ωB97M-V//ωB97X-D3(BJ) gives the gas-phase dissociative electron attachment e⁻ + AcOnBu → nBu⁻ + OAc (parent molecule: butyl acetate) (remark: not checked against measurements) a thermodynamic energy threshold E_thr at 0 K of 3.89 eV.